Simulation summary

DFT-PBEsol predicts that orthorhombic GaAlNSb (Pmm2, no. 25) has a heat of formation of -0.18 eV/atom. r2SCAN+D3(BJ) gives trigonal SnSTe (P3m1, no. 156) (+3% uniaxial strain along [0001], other dimensions held) a theoretical E<sub>gap</sub> of 0.00 eV.